Simulation summary

| crystal | symmetry | theory | result |
|---|---|---|---|
| monoclinic GdI₃ (gadolinium(III) iodide) | C2/m | r²SCAN+rVV10 | n-type DOS effective mass 42 m_e; Nc at room temperature 6.9e+21 cm⁻³; energy offset of the next same-spin conduction band 0.01 eV; mh* 1.4 m_e; mh* (∥ layers) 2.7 m_e; hole density-of-states effective mass 2.6 m_e |
| hexagonal TlZnBe₃F₉ | P6̄c2 | r2SCAN meta-GGA | n-type DOS effective mass 1.1 m_e; Nc at room temperature 3.1e+19 cm⁻³; CB1–CB2 separation 1.12 eV; mh* 7.6 m_e; hole density-of-states effective mass 11 m_e; NV (300 K) 8.7e+20 cm⁻³ |
| BaCeNiS3 | Cmcm | r2SCAN meta-GGA | n-type DOS effective mass 15 m_e; Nc at room temperature 1.5e+21 cm⁻³; energy offset of the next same-spin conduction band 0.00 eV; separation between the spin-up and spin-down conduction band minima 0.49 eV; mh* 2.7 m_e; hole density-of-states effective mass 1.6 m_e |
| orthorhombic GdY₃V₄O₁₆ | C222 | r2SCAN meta-GGA | n-type DOS effective mass 0.91 m_e; Nc at room temperature 2.2e+19 cm⁻³; energy offset of the next same-spin conduction band 0.36 eV; separation between the spin-up and spin-down conduction band minima 0.03 eV; mh* 4.6 m_e; hole density-of-states effective mass 6.0 m_e |
| orthorhombic K₂Bi(IO₃)₅ | Aem2 | r2SCAN meta-GGA | n-type DOS effective mass 2.7 m_e; Nc at room temperature 1.1e+20 cm⁻³; CB1–CB2 separation 0.00 eV; mh* 2.8 m_e; hole density-of-states effective mass 2.7 m_e; NV (300 K) 1.1e+20 cm⁻³ |
| tetragonal RbTlSe₂ | I4/mcm | r²SCAN+rVV10 | n-type DOS effective mass 0.68 m_e; Nc at room temperature 1.4e+19 cm⁻³; CB1–CB2 separation 0.98 eV; mh* 1.3 m_e; hole density-of-states effective mass 3.2 m_e; NV (300 K) 1.4e+20 cm⁻³ |
| CoAsP | P21 | r2SCAN meta-GGA | n-type DOS effective mass 2.8 m_e; Nc at room temperature 1.2e+20 cm⁻³; CB1–CB2 separation 0.00 eV; mh* 0.63 m_e; hole density-of-states effective mass 1.6 m_e; NV (300 K) 4.9e+19 cm⁻³ |
| tetragonal Rb₄RuO₄ | I4/m | r2SCAN meta-GGA | n-type DOS effective mass 18 m_e; Nc at room temperature 1.9e+21 cm⁻³; energy offset of the next same-spin conduction band 0.68 eV; hole density-of-states effective mass 34 m_e; NV (300 K) 5e+21 cm⁻³; spacing between the uppermost valence band and the next one of like spin 0.00 eV |
| tetragonal K₆PbO₅ | I4mm | r2SCAN meta-GGA | n-type DOS effective mass 0.55 m_e; Nc at room temperature 1e+19 cm⁻³; CB1–CB2 separation 2.57 eV; mh* 11 m_e; hole density-of-states effective mass 11 m_e; NV (300 K) 8.9e+20 cm⁻³ |
| orthorhombic Ba₃As₄ | Fdd2 | r²SCAN+rVV10 | n-type DOS effective mass 0.83 m_e; Nc at room temperature 1.9e+19 cm⁻³; CB1–CB2 separation 0.04 eV; mh* 1.0 m_e; hole density-of-states effective mass 0.98 m_e; NV (300 K) 2.5e+19 cm⁻³ |
| Cs3DyY2S6 | C2/m | r²SCAN+rVV10 | n-type DOS effective mass 1.2 m_e; Nc at room temperature 3.2e+19 cm⁻³; CB1–CB2 separation 0.57 eV; mh* 1.0 m_e; hole density-of-states effective mass 1.9 m_e; NV (300 K) 6.8e+19 cm⁻³ |
| orthorhombic KMnCl₃ (potassium manganese chloride) | Pnma | r²SCAN+U | n-type DOS effective mass 2.8 m_e; Nc at room temperature 1.2e+20 cm⁻³; energy offset of the next same-spin conduction band 0.12 eV; mh* 11 m_e; hole density-of-states effective mass 8.3 m_e; NV (300 K) 6e+20 cm⁻³ |